[Boltzmann equation in PET-MAD, on a structure that the potential relaxed and DFT didn't] CsPdI3 in Ibam, temperature: 300: MLIP-BTE average phonon linewidth normalized by frequency at 300 K = 24.4 %
[Boltzmann equation in PET-MAD, on a structure that the potential relaxed and DFT didn't] MgPo in No. 225, temperature: 300: MLIP-BTE average phonon linewidth normalized by frequency at 300 K = 14.1 %
[Boltzmann equation in PET-MAD, on a structure that the potential relaxed and DFT didn't] NaLiCrO4 in No. 148, temperature: 300: MLIP-BTE average phonon linewidth normalized by frequency at 300 K = 11.4 %
[Boltzmann equation in PET-OMat, on a structure that the potential relaxed and DFT didn't] KMnF3 in Pnma, temperature: 300: MLIP-BTE average phonon linewidth normalized by frequency at 300 K = 10.7 %